formula & space group & functional & maximum spin moment within an atomic sphere [Bohr magnetons] \\
\hline
U2Co3Si5 & Ibam & DFT (r2SCAN) & 1.82 \\